Relaxed structures from a DFT study of Sc on Ge's site in Ge4SeS3 (P-1)

They can include metastable forms and reference structures, such as a clean host or a free molecule. Learned potentials proposed many of the starting structures, and made any amorphous part.

A periodic cell (Ge31S24ScSe8, net moment 1 μB), relaxed in HSE06:
64
Lattice="2.3529 -11.3034 -0.0003 -11.5463 -0.0593 -0.0006 -3.515 2.8268 -10.6645" pbc="T T T"
Ge -12.614 -7.409 -9.512
Ge -2.255 -1.764 -9.453
Ge -5.759 1.015 -9.473
Ge -6.873 -7.258 -9.445
Ge -10.306 -4.604 -9.359
Ge -4.692 -4.634 -9.395
Ge -8.076 -1.773 -9.429
Ge -11.477 1.041 -9.407
S -3.482 -7.814 -9.24
S -9.206 -7.814 -9.135
S -12.697 -5.014 -9.088
S -10.441 -2.191 -9.078
S -4.655 -2.25 -9.141
S -13.865 0.604 -9.105
S -8.132 0.651 -9.103
S -7.058 -4.899 -8.989
S -4.043 -5.02 -7.126
S -5.184 0.648 -7.107
Se -6.376 -7.767 -7.028
Se -0.608 -7.782 -6.998
S -9.863 -5.008 -6.991
S -10.967 0.644 -7.048
Se -7.582 -2.089 -6.925
Se -1.8 -2.121 -6.947
Ge -3.881 -7.39 -6.815
Ge -5.06 -1.746 -6.752
Ge -2.815 0.998 -6.755
Ge -9.651 -7.413 -6.741
Ge -1.656 -4.647 -6.741
Ge -10.841 -1.755 -6.716
Ge -8.598 0.999 -6.741
Ge -7.517 -4.603 -6.604
Ge -7.647 -6.787 -3.965
Ge -11.1 -3.904 -3.951
Ge -5.268 -3.874 -3.967
Ge -9.909 -9.518 -3.881
Ge -4.007 -9.534 -3.945
Ge -1.841 -6.877 -3.938
Ge -8.851 -1.11 -3.941
Ge -3.094 -1.117 -3.855
Se -5.136 -6.4 -3.8
S -7.509 -9.178 -3.654
Se -10.903 -6.424 -3.729
S -8.725 -3.514 -3.662
Se -12.128 -0.751 -3.715
Se -6.334 -0.754 -3.72
S -2.901 -3.542 -3.633
S -1.698 -9.209 -3.418
S -4.583 -9.167 -1.607
S -2.271 -6.41 -1.577
S -8.001 -6.335 -1.605
S -5.787 -3.573 -1.617
S -0.011 -3.504 -1.584
S -9.248 -0.694 -1.581
S 1.262 -9.088 -1.521
S -3.484 -0.784 -1.493
Ge -6.971 -9.572 -1.303
Ge -4.66 -6.755 -1.309
Ge -2.389 -3.955 -1.289
Ge -8.158 -3.943 -1.327
Ge -11.612 -1.148 -1.256
Ge -10.368 -6.785 -1.235
Ge -5.824 -1.17 -1.229
Sc -1.135 -9.601 -0.843

A periodic cell (Ge31S24ScSe8, charge +1), relaxed in DD-RSH-CAM:
64
Lattice="2.3529 -11.3034 -0.0003 -11.5463 -0.0593 -0.0006 -3.515 2.8268 -10.6645" pbc="T T T"
Ge -1.127 -7.318 -9.512
Ge -6.853 -7.342 -9.359
Ge -10.312 -4.594 -9.35
Ge -8.08 -1.768 -9.422
Ge -2.227 -1.769 -9.425
Ge -11.451 0.994 -9.378
Ge -5.764 1.055 -9.433
Ge -4.621 -4.633 -9.315
S -9.164 -7.846 -9.119
S -3.483 -7.817 -9.149
S -12.715 -4.987 -9.072
S -4.625 -2.265 -9.117
S -10.444 -2.187 -9.065
S -13.857 0.606 -9.108
S -8.135 0.657 -9.083
S -6.988 -4.954 -8.97
S -4 -5.028 -7.055
S -5.174 0.638 -7.094
Se -6.345 -7.793 -6.951
Se -0.577 -7.767 -7.02
S -9.833 -5.006 -6.989
S -10.961 0.634 -7.007
Se -7.569 -2.099 -6.919
Se -1.791 -2.098 -6.907
Ge -3.825 -7.428 -6.767
Ge -2.798 1.005 -6.763
Ge -9.629 -7.406 -6.722
Ge -1.621 -4.624 -6.71
Ge -10.823 -1.761 -6.689
Ge -5.045 -1.75 -6.72
Ge -8.59 0.967 -6.715
Ge -7.483 -4.614 -6.59
Ge -4.074 -9.552 -4.05
Ge -1.847 -6.796 -4.041
Ge -11.101 -3.865 -3.97
Ge -8.893 -1.116 -3.964
Ge -7.665 -6.812 -3.912
Ge -5.263 -3.881 -3.926
Ge -9.957 -9.498 -3.815
Se -10.906 -6.393 -3.775
Ge -3.131 -1.089 -3.83
Se -6.373 -0.763 -3.757
S -1.706 -9.192 -3.73
Se -5.136 -6.418 -3.746
S -8.733 -3.51 -3.66
Se -12.175 -0.725 -3.66
S -7.544 -9.192 -3.528
S -2.906 -3.513 -3.547
S -4.395 -9.217 -1.636
S -2.196 -6.528 -1.611
S -8.068 -6.328 -1.572
S -5.81 -3.532 -1.584
S 0.012 -3.495 -1.573
S -9.247 -0.721 -1.569
S 0.988 -9.033 -1.488
S -3.609 -0.557 -1.493
Ge -4.589 -6.811 -1.284
Ge -10.452 -6.697 -1.254
Ge -8.189 -3.918 -1.303
Ge -6.908 -9.651 -1.208
Sc -1.555 -9.329 -1.24
Ge -2.319 -3.977 -1.22
Ge -11.621 -1.138 -1.192
Ge -5.931 -1.125 -1.242

A periodic cell (Ge31S24ScSe8, net moment 1 μB), relaxed in DD-RSH-CAM with forces of up to 0.13 eV/Å left:
64
Lattice="2.3529 -11.3034 -0.0003 -11.5463 -0.0593 -0.0006 -3.515 2.8268 -10.6645" pbc="T T T"
Ge -12.638 -7.375 -9.552
Ge -5.766 1.051 -9.481
Ge -6.84 -7.284 -9.413
Ge -4.624 -4.65 -9.374
Ge -10.298 -4.614 -9.367
Ge -8.062 -1.782 -9.424
Ge -2.236 -1.79 -9.434
Ge -11.445 1.018 -9.394
S -3.494 -7.794 -9.244
S -9.175 -7.823 -9.141
S -12.719 -4.988 -9.092
S -4.643 -2.26 -9.14
S -10.435 -2.196 -9.08
S -13.85 0.6 -9.124
S -8.136 0.658 -9.107
S -7.006 -4.925 -8.98
S -4.03 -5.036 -7.1
S -5.183 0.646 -7.121
Se -6.362 -7.77 -6.996
Se -0.616 -7.763 -7.038
S -9.853 -5.007 -6.993
S -10.958 0.634 -7.025
Se -7.581 -2.093 -6.909
Se -1.793 -2.12 -6.914
Ge -3.835 -7.424 -6.825
Ge -2.814 1.012 -6.785
Ge -9.648 -7.41 -6.739
Ge -1.632 -4.658 -6.725
Ge -10.821 -1.771 -6.709
Ge -5.052 -1.749 -6.748
Ge -8.588 0.988 -6.742
Ge -7.49 -4.623 -6.588
Ge -4.024 -9.544 -3.992
Ge -1.846 -6.849 -4.004
Ge -11.102 -3.879 -3.991
Ge -5.272 -3.882 -3.956
Ge -8.874 -1.111 -3.966
Ge -7.659 -6.796 -3.937
Ge -3.113 -1.122 -3.854
Ge -9.925 -9.503 -3.847
Se -10.907 -6.41 -3.781
Se -5.134 -6.413 -3.765
Se -6.351 -0.763 -3.751
S -8.726 -3.513 -3.669
Se -12.154 -0.738 -3.678
S -7.525 -9.179 -3.587
S -1.673 -9.218 -3.579
S -2.902 -3.539 -3.586
S -4.449 -9.204 -1.607
S -2.207 -6.503 -1.593
S -8.048 -6.33 -1.579
S -5.808 -3.554 -1.602
S 0.008 -3.511 -1.586
S -9.233 -0.72 -1.577
S 1.127 -9.051 -1.488
S -3.566 -0.678 -1.484
Ge -4.606 -6.791 -1.275
Ge -8.184 -3.928 -1.311
Ge -6.91 -9.624 -1.235
Ge -10.431 -6.712 -1.249
Ge -2.339 -3.995 -1.239
Ge -11.605 -1.158 -1.209
Ge -5.906 -1.154 -1.237
Sc -1.349 -9.473 -1.018

A periodic cell (Ge31S24ScSe8, net moment 1 μB), relaxed in DD-RSH-CAM:
64
Lattice="2.3529 -11.3034 -0.0003 -11.5463 -0.0593 -0.0006 -3.515 2.8268 -10.6645" pbc="T T T"
Ge -12.599 -7.41 -9.519
Ge -6.853 -7.258 -9.46
Ge -2.259 -1.776 -9.456
Ge -5.752 1.01 -9.479
Ge -4.676 -4.651 -9.409
Ge -10.299 -4.616 -9.366
Ge -8.072 -1.777 -9.436
Ge -11.464 1.04 -9.41
S -3.471 -7.818 -9.239
S -9.197 -7.811 -9.14
S -12.702 -5.014 -9.09
S -4.662 -2.258 -9.146
S -10.441 -2.198 -9.081
S -13.856 0.599 -9.115
S -8.129 0.653 -9.109
S -7.048 -4.904 -8.994
S -4.049 -5.026 -7.129
S -5.19 0.648 -7.106
Se -6.38 -7.757 -7.027
Se -0.622 -7.776 -6.993
S -9.865 -5.008 -6.988
S -10.97 0.643 -7.04
Se -7.585 -2.081 -6.922
Se -1.801 -2.12 -6.939
Ge -3.877 -7.395 -6.805
Ge -5.06 -1.748 -6.752
Ge -2.82 1 -6.77
Ge -9.656 -7.413 -6.741
Ge -1.659 -4.653 -6.736
Ge -10.834 -1.758 -6.714
Ge -8.6 1.004 -6.745
Ge -7.513 -4.605 -6.605
Ge -7.655 -6.779 -3.97
Ge -11.1 -3.905 -3.961
Ge -5.274 -3.869 -3.975
Ge -9.914 -9.518 -3.885
Ge -4.001 -9.534 -3.938
Ge -1.844 -6.879 -3.936
Ge -8.853 -1.107 -3.948
Ge -3.098 -1.113 -3.865
Se -5.134 -6.399 -3.803
S -7.517 -9.172 -3.656
Se -10.904 -6.433 -3.739
S -8.724 -3.513 -3.664
Se -12.129 -0.756 -3.716
Se -6.332 -0.754 -3.725
S -2.903 -3.537 -3.633
S -1.689 -9.211 -3.397
S -4.585 -9.165 -1.603
S -2.273 -6.407 -1.574
S -8.006 -6.335 -1.598
S -5.789 -3.568 -1.613
S -0.008 -3.5 -1.584
S -9.242 -0.696 -1.58
S 1.256 -9.081 -1.509
S -3.492 -0.776 -1.484
Ge -6.979 -9.572 -1.293
Ge -4.667 -6.749 -1.295
Ge -2.388 -3.951 -1.28
Ge -8.163 -3.938 -1.318
Ge -10.38 -6.766 -1.224
Ge -5.841 -1.167 -1.219
Ge -11.608 -1.145 -1.242
Sc -1.121 -9.616 -0.85
